Computed values

Q: What does r²SCAN+rVV10 give for Cr1 H1 O2 in P213, #198?
A: The volumetric mass density is 4.77 g/cm^3, the energy relative to competing phases is 89 meV atom⁻¹ and the cohesive energy (E_coh) is 4.84 eV/atom.
In experiments on Cr1 H1 O2 (bracewellite, Pnma), the density is 4.47 g/cm³ (single crystal).

Q: What does GGA-PBE give for CuGaCl4 in I-4?
A: The volumetric mass density is 2.64 g/cm^3 and the cohesive energy (E_coh) is 2.93 eV/atom.

Q: What does r²SCAN+rVV10 give for Mn2TiO6 in Pm?
A: The volumetric mass density is 4.69 g/cm^3, the energy relative to competing phases is 34 meV atom⁻¹ and the cohesive energy (E_coh) is 5.69 eV/atom.

Task: estimate the GGA-PBE result for Bi2 Ir1 in P21/c, #14.
Answer: volumetric mass density 13.15 g/cm^3, energy relative to competing phases 9 meV atom⁻¹, cohesive energy (E_coh) 4.14 eV/atom and DOS at EF 0.13 per eV per atom

Task: estimate the r²SCAN result for Tc1 Ti2 in I4/mmm, #139.
Answer: volumetric mass density 6.75 g/cm^3, energy relative to competing phases 14 meV atom⁻¹, cohesive energy (E_coh) 5.60 eV/atom and DOS at EF 0.62 per eV per atom

Task: estimate the LDA result for Se2 Tl1 Y1 in P63/mmc, #194.
Answer: volumetric mass density 6.90 g/cm^3
Experimentally, Se2 Tl1 Y1 (monoclinic) has a density of 6.34 g/cm³ (X-ray).

Task: estimate the r²SCAN result for O3 Se1 Sr1 in Pnma, #62.
Answer: volumetric mass density 4.65 g/cm^3, energy relative to competing phases -129 meV atom⁻¹ and cohesive energy (E_coh) 4.62 eV/atom

Task: estimate the GGA-PBE result for LuAuO2 in P63/mmc.
Answer: volumetric mass density 10.43 g/cm^3, energy relative to competing phases 40 meV atom⁻¹ and cohesive energy (E_coh) 5.56 eV/atom

Task: estimate the r²SCAN+U result for Ca1 Ni1 O8 Pd3 in R-3m, #166.
Answer: volumetric mass density 5.20 g/cm^3 and energy relative to competing phases -7 meV atom⁻¹

Q: What does r²SCAN give for ordered Na0.5Li0.5SrAs in Ibam, #72?
A: The volumetric mass density is 3.85 g/cm^3, the energy relative to competing phases is 38 meV atom⁻¹ and the cohesive energy (E_coh) is 3.10 eV/atom.

Task: estimate the r²SCAN result for Co1 O3 V1 in Cmcm, #63.
Answer: volumetric mass density 3.78 g/cm^3, energy relative to competing phases 61 meV atom⁻¹ and cohesive energy (E_coh) 5.59 eV/atom

Task: estimate the r²SCAN result for Ga1 Mn5 Ni2 Zn2 in C2/m, #12.
Answer: volumetric mass density 7.30 g/cm^3, energy relative to competing phases 14 meV atom⁻¹, cohesive energy (E_coh) 3.33 eV/atom and DOS at EF 0.30 per eV per atom